Compound; System; Theory; Remark; Result
wurtzite AlN with As on 4.17% of the anion sites; stress-free, Al48N46As2 cell; r²SCAN+rVV10; -; "effective coordination number of Al 3.9; mean bond length of Al 1.901 Å; effective coordination number of N 4.0; mean bond length of N 1.898 Å; effective coordination number of As 4.5; mean bond length of As 2.312 Å"
RuOF2 adsorbed on the Ru(0001) surface; -; r²SCAN+rVV10//rev-vdW-DF2; "the same calculation in rev-vdW-DF2 missed its lab check on binding energies; may be bound too weakly, as this method favours another spin; some starts fell apart, so it may be short-lived"; "harmonic free energy of adsorption at 10 Pa (200 °C) -3.26 eV; harmonic free energy of adsorption at 10 Pa (300 °C) -2.98 eV; harmonic free energy of adsorption at 10 Pa (400 °C) -2.70 eV"
wz-GaN with a cation-site La concentration of 8.33%; (0001) thin film under 0% biaxial strain, one quasirandom Ga44La4N48 supercell; DFT-LDA; not checked against measurements; "static permittivity perpendicular to c (at fixed strain) 11.38; static permittivity along c (at fixed strain) 12.72"
amorphous In-Ga-O with In:Ga = 1:1; "In atom (neighbours O at 2.07, 2.10, 2.12 and 2.17 Å; nearest metal Ga at 2.99 Å; 2.06 Å from the defect) with the most spin in its sphere at an O vacancy (charge +1; the missing O was bonded to 3 In and 1 Ga; nearest metals In at 2.1 Å, In at 2.2 Å, In at 2.5 Å, Ga at 3.2 Å and Ga at 3.2 Å)"; r2SCAN meta-GGA; "not checked against measurements; a learned potential made the glass; this method's Ga and In couplings were 30 to 70% too small in two measured radicals; the isotropic part lacks core polarization; this form is never the stable one in HSE06"; "isotropic ¹¹⁵In hyperfine coupling 2102 MHz; principal ¹¹⁵In hyperfine value (smallest in size) 2038 MHz; principal ¹¹⁵In hyperfine value (middle in size) 2043 MHz; principal ¹¹⁵In hyperfine value (largest in size) 2224 MHz"